Calculated properties

a single Sb adatom on bare TaC(100) (unreacted with the surface) was studied in RPBE (remark: the same calculation in r2SCAN+rVV10 missed its lab check), where its adatom binding energy E_b, free-atom reference (positive = bound) equals 2.62 eV.